Simulation summary

Ruddlesden–Popper Ba3Sn2O7, Al atom occupying a Sn lattice site (AlSn), in the growth that favours it most | r2SCAN with HSE06 band edges (remark: further charges may be stable) | formation energy in the 0 charge state with the Fermi level at the valence band maximum 1.80 eV
triclinic WO3 (P-1), Cl on O's site, site 2i at 0.22 0.03 1.01, in the growth that favours it most | r2SCAN with HSE06 band edges (remark: further charges may be stable) | formation energy in the 0 charge state with the Fermi level at the valence band maximum 1.17 eV